BBB* → B2* + B* on Ir(211); RPBE//rev-vdW-DF2 (remark: the saddle has no imaginary mode on a rigid slab; the surface itself rearranges; the barrier may be too low, as DFT didn't follow the whole path); activation barrier from the adsorbed reactant: 0.08 eV
threefold-coordinated Si atom with one dangling bond and three N neighbours, near the interface between Si3N4 and the polar faces of GaN, 1.0 Å into the amorphous Si3N4 from interface 2, the N face, (000-1), of GaN against Si3N4, total charge 0, reaction: Si• + H2O → Si-OH + H; HSE06 (remark: one path at one site in one model; the released atom ends up bonded, not free; not checked against measurements); forward barrier: 0.31 eV
hydroxylated (-111) surface of monoclinic ZrO2, with 4.5 bridging OH groups per nm², MoO2Cl2 adsorbed on a full inhibitor layer of trimethoxy(propyl)silane (bound by Si(nPr)(OMe)3 + H* → SiC5H13O2* + CH4O; 2.3 per nm²), less one molecule per cell,, 1.33 nm² surface unit cell; HSE06-D3(BJ)//r2SCAN+rVV10 (remark: not checked against measurements); molecular adsorption energy (negative if bound): -2.69 eV
surface reaction BHN(C(CH3)(NCH3))(CH3)(ads) → Me-amd(ads) + BH(ads) on Ni(111), Me-amd: N,N'-dimethylacetamidinate; rev-vdW-DF2 (remark: this method missed its lab check); activation barrier from the adsorbed reactant: 0.87 eV
bare Ru(0001), reaction [C3H7O]* + Ru(EtCp)2 → EtCp* + [C3H7O]Ru(EtCp) (Ru(EtCp)2 = bis(ethylcyclopentadienyl)ruthenium) at a full inhibitor layer of isopropanol (bound by iPrOH → C3H7O* + ½ H2; 3.8 per nm²), 1.57 nm² cell; rev-vdW-DF2//r2SCAN+rVV10 (remark: not checked against measurements; from a constrained structure, not a true saddle; the products lie above the transition state; the top may be a constrained point on the way into the layer); transition-state energy (relative to the separated reactants): 1.83 eV
Si-O bond-breaking step in wet etching of SiO2 (modeled by the Si(OH)3-OSiH3 cluster) by liquid water, 1 further explicit water, in pure water, associative path; PBE0-D3(BJ)/SMD//B3LYP-D4 (remark: this method missed its lab check; the change with temperature is unreliable); log10 of the Eyring rate per bond in s⁻¹ (80 °C, in pure water): -4.7; log10 of the Eyring rate per bond in s⁻¹ (160 °C, in pure water): -3.1
monoclinic (P21/c) Hf0.5Zr0.5O2 with Gd on 18.8% of the cation sites and compensating vacancies on 4.69% of the O sites, stress-free, one quasi-random Hf13Zr13Gd6O61 cell; r2SCAN+rVV10; monoclinic angle: 98.4 degrees; volume per cation site: 35.89 Å³
α-PbO2-type TiO2 with 1 Lu for Ti and 1 F for O in 8 formula units, lowest arrangement found, stress-free; PBEsol (remark: the same calculation in r2SCAN+rVV10 missed its lab check; these methods wrongly put other TiO2 phases below rutile; the α-PbO2-type cell's phonons weren't tested); energy relative to the rutile phase: -22.5 meV per formula unit
TiI3 adsorbed on the Al-terminated Al3Ti(110) surface; rev-vdW-DF2 (remark: this method missed its lab check on binding energies); harmonic free energy of adsorption at 10 Pa (200 °C): -1.63 eV; harmonic free energy of adsorption at 10 Pa (300 °C): -1.35 eV; harmonic free energy of adsorption at 10 Pa (400 °C): -1.07 eV
hydroxylated wurtzite ZnO(0001), with 5.6 bridging OH per nm², surface O atom (bonded to Zn, and to W of the adsorbate; 0.5 Å above the adsorbate-free surface's top heavy atom) beside the adsorbed product of the step O-H* + WF6 → O-WF5* + HF, coverage 0.92 per nm²; r2SCAN on r2SCAN+rVV10 geometries (remark: the slab has an unscreened polarization field; the product may have lower forms); Bader charge of O (ground state): -1.03 e
cubic GaAs (gallium monoarsenide) (space group F-43m), substitutional Cu on the Ga site at the As-core 30° Shockley partial, Burgers vector 1/6⟨112⟩, line along ⟨110⟩, glide plane (111), core structure: glide set, with its core atoms paired along the line, one defect per 16.0 Å of line; r2SCAN (remark: not checked against measurements; includes the potential of a charged line, which depends on the cell); transition level above the bulk valence band (0/-1, at the core): 0.18 eV; transition level above the bulk valence band (-1/-2, at the core): 0.54 eV
(0001) face of 4H-SiC with each surface silicon capped by a single hydrogen atom, band of the skeletal bend at Mo bonded to Cl, two O and Si (mixed with the Mo-Cl stretch of Cl bonded to Mo; one mode per cell) at the reacting site after the step Si-H* + MoO2Cl2 → Si-MoO2Cl* + HCl, 1.0 nm² supercell; PBEsol (remark: not checked against measurements; the product may have lower forms; rough, from few k-points); infrared intensity (per cell, summed over both in-plane directions): 1.3 km/mol
gaseous SbH2Br, name: bromodihydridoantimony; B2GP-PLYP-D3(BJ)//ωB97X-D3(BJ) (remark: not checked against measurements); vertical ionization energy: 9.63 eV; adiabatic ionization energy (the cation is rearranged): 9.09 eV; vertical electron affinity: 0.18 eV; adiabatic electron affinity: 1.08 eV; anion vertical detachment energy: 1.96 eV
α-cristobalite SiO2(101) with 4.9 Q3 silanols per nm², etch step (*NH)2(*O)SiF + HF(g) + HF(g) → (*NH)(*O)SiF2···*NH2 + HF(g) (HF adding across the Si-N back bond, with a second HF as the proton's relay; NH in place of two of the site's O neighbours), surface unit cell of 1.63 nm²; HSE06-D3(BJ)//r2SCAN+rVV10 (remark: r2SCAN+rVV10 missed its lab check on barriers; a better way to the gas may need less; a higher saddle may lie on the way; the saddle covers only a later part of the step); overall barrier (largest rise from any state to a later one, desorption included): 0.70 eV
amorphous Ga2O3, Ga atom (bonded to 5 O at 1.81 to 2.03 Å), pristine, quenched model 1; LAK on r2SCAN geometries (remark: such values missed their lab check; a learned potential made the glass; the sign means little, as η is near 1); quadrupole coupling C_Q of ⁷¹Ga: -10.5 MHz
AlMe3 adsorbed on bare Ge(111), with adatoms and rest atoms (2×2), associative (non-dissociative) adsorption at 0.60 nm⁻²; r2SCAN+rVV10 (remark: at best metastable, as a reacted form is lower in r2SCAN+rVV10); shortest bond from adsorbate Al to surface Ge: 2.66 Å; largest change in Al-C bond length on adsorption: 0.030 Å
freestanding Hf0.5Zr0.5O2 membrane with (111) faces and 5 cation layers, derived from the polar oIII polymorph (Pca2_1), c as the polar axis, Hf and Zr alternating plane by plane, each face of the 45 Å² slab cell carrying 2 × (NH instead of O); r2SCAN+rVV10 (remark: not checked against measurements); polar displacement in the film's middle as a share of the bulk's (along the bulk's direction): 76 %; polar displacement of the cations relative to the anions in the film's middle (in-plane magnitude): 0.220 Å; polar displacement of the cations relative to the anions in the film's middle (toward the positive face): 0.061 Å
one Al atom on free-standing monolayer 1H-TaS2 with one S vacancy in the upper face; rev-vdW-DF2 (remark: not checked against measurements); barrier to pass through the sheet from where it lands (from above): 2.99 eV; barrier to pass through the sheet from where it lands (from below): 2.74 eV
melt-quenched amorphous InGaZnO4 (quench rate 3 K/ps), In atom (bonded to 4 O at 2.01 to 2.12 Å), pristine, quenched model 2; LAK on r2SCAN geometries (remark: such values missed their lab check, which had only other elements; a learned potential made the glass); quadrupole coupling C_Q of ¹¹⁵In: -293 MHz
gas-phase dissociation MoCl4(NMe2) → MoCl3(NMe2) + Cl; r2SCAN-D4//ωB97X-D3(BJ) (remark: not checked against measurements); bond dissociation energy at 0 K: 2.58 eV
gas-phase dissociative electron attachment e⁻ + TiCl(NMe2) → TiCl⁻ + NMe2; B2GP-PLYP-D3(BJ)//ωB97X-D3(BJ) (remark: not checked against measurements); thermochemical threshold energy at 0 K: 2.50 eV
Si(100)-(2×1), with one H on each dimer atom, etch step (*Si)SiF3 + HF(g) + H2O(g) → *SiH + H2O(g) + SiF4(g) (HF breaking the last Si-Si back bond, with H2O as the proton's relay; once the site has reacted with 2 HF), 1.18 nm² cell; r2SCAN+rVV10; lower bound on the transition state's imaginary frequency: 83 cm-1
bare (100) face of TiN, reaction [C3H7O]* + Ru(EtCp)2 → EtCp* + [C3H7O]Ru(EtCp) (Ru(EtCp)2 = bis(ethylcyclopentadienyl)ruthenium) at a full inhibitor layer of isopropanol (bound by iPrOH → C3H7O* + ½ H2; 5.0 per nm²), less one molecule per cell,, 1.78 nm² surface unit cell; rev-vdW-DF2//r2SCAN+rVV10 (remark: not checked against measurements; from a constrained structure, not a true saddle); transition-state energy (relative to the separated reactants): 5.45 eV; activation barrier (from the adsorbed state): 6.13 eV
an adlayer of NH3 on N-terminated ε-TaN(10-11), 1.12 nm² cell; r2SCAN+rVV10//rev-vdW-DF2 (remark: not checked against measurements); mean adsorption energy per adsorbate (negative if bound) (0.9 per nm²): -1.84 eV; mean adsorption energy per adsorbate (negative if bound) (3.6 per nm²): -1.66 eV; mean adsorption energy per adsorbate (negative if bound) (4.5 per nm²): -1.38 eV; mean adsorption energy per adsorbate (negative if bound) (5.4 per nm²): -1.19 eV